Computed values

r2SCAN+rVV10 gives perovskite BaZrO3 with 1 In for Zr and 1 F for O in 8 formula units (lowest arrangement found, stress-free, space group Pm) (remark: not checked against measurements; its symmetry isn't settled) a VBM O fraction of 0.87, a VBM In fraction of 0.09, a Zr-projected weight of the conduction band edge of 0.90, a Ba-projected weight of the conduction band edge of 0.06 and an O-projected weight of the conduction band edge of 0.05. r2SCAN+rVV10 predicts that Hf_Mg + V_Mg co-doped rocksalt MgO (2 and 2 per 16 f.u.) (space group C2/m, lowest-energy configuration sampled, fully relaxed at zero pressure) (remark: not checked against measurements) has a VBM O fraction of 0.96, a Hf-projected weight of the conduction band edge of 0.77 and an O-projected weight of the conduction band edge of 0.21. r2SCAN+rVV10 gives Ruddlesden-Popper Ca4Hf3O10 ((001) film at 0% biaxial strain, space group P21/c) (remark: not checked against measurements; the Ruddlesden-Popper cell can't hold tilts that may lower it) a VBM O fraction of 0.93, a VBM Hf fraction of 0.05, a Hf-projected weight of the conduction band edge of 0.76, a Ca-projected weight of the conduction band edge of 0.16 and an O-projected weight of the conduction band edge of 0.08. r2SCAN+rVV10 predicts that perovskite CaTiO₃ with 4 Ca replaced by Ba and 4 Ti by Zr in a supercell of 8 formula units (single SQS, zero stress, space group P1) (remark: not checked against measurements) has a VBM O fraction of 0.97, a Ti-projected weight of the conduction band edge of 0.82, a Zr-projected weight of the conduction band edge of 0.09 and an O-projected weight of the conduction band edge of 0.06. r2SCAN+rVV10 predicts that perovskite BaTiO3 with 1 Na for Ba and 1 Nb for Ti in 8 formula units (one quasi-random cell, stress-free, space group R3m) (remark: not checked against measurements) has a VBM O fraction of 0.99, a Ti-projected weight of the conduction band edge of 0.69, a Nb-projected weight of the conduction band edge of 0.21 and an O-projected weight of the conduction band edge of 0.09.